DFT results

| crystal | symmetry | system | functional | remark | result |
|---|---|---|---|---|---|
| hydroxylated monoclinic ZrO2(001), with 7.5 bridging OH per nm² | - | band of the bend of OH bonded to two Zr (the 4th highest in wavenumber of 4 such; one mode per cell) at the reacting site after the step O-H* + MoO2Cl2 → O-MoO2Cl* + HCl, 1.1 nm² cell | r²SCAN+rVV10 | such values missed their lab check in r2SCAN+rVV10; the product may have lower forms; less sure, as it couples to atoms that were held | harmonic wavenumber 614 cm^-1 |
| w-AlN | - | nitrogen-silicon pair (Nᵢ–Si_Al), charge 0, Cs symmetry, local vibrational mode: the highest of 2, an asymmetric N-N-Si stretch | PBEsol at r²SCAN's lattice | - | harmonic wavenumber 1198 cm^-1 |
| HfO₂ | Pca2₁ | hydrogen-titanium pair (Hᵢ–Ti_Hf), charge +1, C1 symmetry, local vibrational mode: the highest of 3, mainly a stretch of O-H | HSE06 at r²SCAN's lattice | rough, as the stretch pulls hard on its neighbours | harmonic wavenumber 3558 cm^-1 |
| La₂O₃(0001) (hexagonal, hydroxylated, 10.0 OH/nm²) | - | band of the bend of OH bonded to three La (the highest in wavenumber of 3 such; one mode per cell) at the reacting site before the step O-HfCl3* + H2O → O-HfCl2(OH)* + HCl (earlier: HfCl4 binds at O-H and loses Cl as HCl), computational cell 1.2 nm² in area | PBEsol | such values missed their lab check in r2SCAN+rVV10; one of several forms of this termination | harmonic wavenumber 718 cm^-1 |
| H-terminated Si₀.₅Ge₀.₅(100)-(2×1) (one H per dimer atom) | - | gain peak (mostly the N-C stretch of CH2 bonded to C and N) in the infrared difference spectrum (after less before, reacting groups only, field normal to the surface, 20 cm-1 line width) of the step Si-H* + Hf(NEtMe)4 → Si-Hf(NEtMe)3* + HNEtMe, computational cell 1.2 nm² in area | r²SCAN+rVV10 | one random arrangement of the alloy; the product may have lower forms | harmonic wavenumber 1180 cm^-1 |
| bare β-Si3N4(0001) | - | band of the antisymmetric deformation of CH3 bonded to N (4 modes per cell) at the reacting site after the step SiMe3(NMe2) → SiMe3* + NMe2*, 1.5 nm² cell | r²SCAN+rVV10 | such values missed their lab check in r2SCAN+rVV10; the product may have lower forms | intensity-weighted centroid of the harmonic frequencies 1491 cm^-1; harmonic wavenumber with deuterium substituted for hydrogen 1073 cm^-1 |
| amorphous InGaZnO₄ with a surface OH density of 6.9 nm⁻² | - | band of the symmetric C-H stretch of CH3 bonded to C (one mode per cell) at the reacting site after the step O-H* + ZnEt2 → O-ZnEt* + C2H6, computational cell 1.2 nm² in area | PBEsol | such values missed their lab check in r2SCAN+rVV10; one small patch, and a learned potential made the glass; the product may have lower forms | harmonic wavenumber 2923 cm^-1 |
| hydroxylated α-Al₂O₃(0001) slab bearing 15.3 bridging OH per square nanometer of surface | - | band of the Mo-Cl stretch of Cl bonded to Mo (the lower in wavenumber of 2 such; one mode per cell) at the reacting site after the step O-MoCl4* + H2O → O-MoCl3(OH)* + HCl (earlier: MoCl5 binds at O-H and loses Cl as HCl), computational cell 1.4 nm² in area | rev-vdW-DF2 | such values missed their lab check in r2SCAN+rVV10; the product may have lower forms; less sure, as it couples to atoms that were held | harmonic wavenumber 300 cm^-1 |
| α-cristobalite SiO₂(101) with a single-silanol density of 4.9 nm⁻² | - | band of the Si-O stretch of O bonded to Hf and Si (one mode per cell) at the reacting site after the step Hf-O-H* + InMe3 → Hf-O-InMe2* + CH4 (earlier: HfCl4 binds at O-H and loses Cl as HCl, then H2O replaces the grafted group's Cl with OH, releasing HCl (three times)), computational cell 1.6 nm² in area | rev-vdW-DF2 | such values missed their lab check in r2SCAN+rVV10; the product may have lower forms | harmonic wavenumber 1005 cm^-1 |
| Si(110) surface with all other sites capped by H | - | band of the Si-Cl stretch of Cl bonded to Si (mixed with the motion of the slab's own bonds; 3 modes per cell) at the reacting site after the step SiH2Cl2(g) → SiH2Cl* + Cl* (at two bonded surface atoms (bare Si and bare Si)), computational cell 1.3 nm² in area | PBEsol | the product may have lower forms | intensity-weighted centroid of the harmonic frequencies 522 cm^-1 |
| clean W(110) surface | - | band of the C-O stretch of CO bonded to Mo (the highest in wavenumber of 3 such; one mode per cell) at the reacting site after the step Mo(CO)6 → Mo(CO)5* + CO*, computational cell 1.1 nm² in area | rev-vdW-DF2 | such values missed their lab check in r2SCAN+rVV10; the product may have lower forms | harmonic wavenumber 2040 cm^-1 |
| clean Rh(111) surface | - | band of the symmetric Ti-Cl stretch of Cl bonded to Rh and Ti (mixed with the Rh-Cl stretch of Cl bonded to Rh and Ti; one mode per cell) at the reacting site after the step TiCl4 → TiCl3* + Cl*, computational cell 1.0 nm² in area | r²SCAN+rVV10 | such values missed their lab check in r2SCAN+rVV10; the product may have lower forms | harmonic wavenumber 318 cm^-1 |
| clean Cu(111) surface | - | band of the rock of CH3 bonded to N (the 2nd highest in wavenumber of 3 such; one mode per cell) at the reacting site after the step SiMe3(NMe2) → SiMe3* + NMe2*, computational cell 0.9 nm² in area | r²SCAN+rVV10 | such values missed their lab check in r2SCAN+rVV10; the product may have lower forms | harmonic wavenumber 1126 cm^-1; harmonic wavenumber with deuterium substituted for hydrogen 910 cm^-1 |
| 4H-SiC | - | nitrogen-arsenic pair (Nᵢ–As_Si), 4H polytype, charge +1, C1 symmetry, local vibrational mode: the 2nd highest of 4 | HSE06 at r²SCAN's lattice | - | harmonic wavenumber 1020 cm^-1 |
| HfZrO₄ | Pc | silicon-fluorine pair (Si_Hf–F_O), polar orthorhombic phase, Hf and Zr in alternate (001) planes, charge +1, at a 3-fold site of O, C1 symmetry, local vibrational mode: the highest of 3 | HSE06 at r²SCAN's lattice | its lab check passed, but had no case like this | harmonic wavenumber 987 cm^-1 |
| otherwise clean Si0.75Ge0.25(001)-2×1 | - | loss peak (mostly the Si-H stretch of SiH bonded to three Si) in the infrared difference spectrum (after less before, reacting groups only, field normal to the surface, 20 cm-1 line width) of the step Cl* + H* → HCl(g) (at neighbouring atoms of two dimers in one row (Si-Cl and Si-H)), computational cell 2.4 nm² in area | r²SCAN+rVV10 | the product may have lower forms | harmonic wavenumber 2178 cm^-1 |
| bare Mo(110) | - | band of the W-F stretch of F bonded to W (one mode per cell) at the reacting site before the step WF5* → WF4* + F* (earlier: WF6 dissociates at its bond to F), 1.1 nm² cell | r²SCAN+rVV10 | such values missed their lab check in r2SCAN+rVV10 | harmonic wavenumber 620 cm^-1 |
| clean Ir(111) surface | - | band of the bend of SiH bonded to three Ir (the lower in wavenumber of 2 such; one mode per cell) at the reacting site after the step SiH2Cl* → SiH2* + Cl* (earlier: SiH2Cl2 dissociates at its bond to Cl), computational cell 1.0 nm² in area | rev-vdW-DF2 | such values missed their lab check in r2SCAN+rVV10; one H had left the Si atom beforehand, which the equation doesn't show; the product may have lower forms | harmonic wavenumber 498 cm^-1 |
| Ge(100)-(2×1) surface made up of H–Ge–Ge–OH dimers with all OH groups on one side of the row | - | band of the C-C stretch of CH3 bonded to C (mixed with the N-C stretch of CH3 bonded to N; N-C stretch of CH2 bonded to C and N; the 2nd highest in wavenumber of 3 such; one mode per cell) at the reacting site after the step O-H* + Hf(NEtMe)4 → O-Hf(NEtMe)3* + HNEtMe, computational cell 1.3 nm² in area | PBEsol | the product may have lower forms | harmonic wavenumber 991 cm^-1 |
| CuAu-I ordered InGaAs₂ | - | tellurium-carbon pair (Te_As–C_As), In and Ga in alternate (001) planes (the real alloy is mostly random), charge 0, Cs symmetry, local vibrational mode: the 3rd highest of 3 | PBEsol at r²SCAN's lattice | - | harmonic frequency calculated in the 64-atom host supercell with one k-point 496 cm^-1 |